Calculated properties

We ran PET-OMAD-S (machine-learned potential) on BaKP (space group F-43m) and found that its atomic volume is 36.0 A^3/atom.